Calculated properties

| compound | case | theory | remark | result |
|---|---|---|---|---|
| InGaZnO4 with an amorphous structure | O atom (bonded to 1 In, 1 Ga and 1 Zn; 3.73 Å from the defect) at an O vacancy holding two H (charge +2; as one H on metal and a hydroxyl; the missing O was bonded to 2 In, 1 Ga and 1 Zn; nearest metals Ga at 2.0 Å, In at 2.2 Å, Zn at 2.5 Å, In at 2.5 Å and Zn at 3.2 Å) | DFT (r2SCAN) | such values missed their lab check; a learned potential made the glass | ¹⁷O quadrupolar coupling constant C_Q 4.42 MHz; electric field gradient asymmetry parameter 0.89 |
| In-Ga-Zn oxide (amorphous, 3:1:2 metal atomic ratio) | O atom (bonded to 1 In, 1 Ga and 2 Zn; 3.08 Å from the defect) at interstitial H (charge -1; as H on metal; nearest metals In at 1.7 Å, In at 3.1 Å, In at 3.3 Å, Ga at 3.6 Å and Zn at 3.7 Å) | HSE06 on r2SCAN geometries | such values missed their lab check; a learned potential made the glass; usually not the lowest form at this charge | ¹⁷O quadrupolar coupling constant C_Q 2.32 MHz |